Simulation summary

Crystal; System; Method; Remark; Areal density of Ti(film)–Ir(electrode) contacts [per nm²]; Smallest interatomic separation between film-side Ti and electrode-side Ir [Å]; Average Ti–Ir contact length (Ti in the film, Ir in the electrode) [Å]
a shorted capacitor of tetragonal (P4mm) PbZr0.5Ti0.5O3 (001) between Ir-ended IrAl(001) electrodes; 17 cation planes thick, ending in (Zr,Ti)O2, ordered alloy, CsCl-type IrAl strained to fit the film, abrupt single-domain model, at the interface that the polarization points away from; r2SCAN+rVV10; "not checked against measurements; the electrode is strained by up to 5.7%"; 12.6; 3.13; 3.13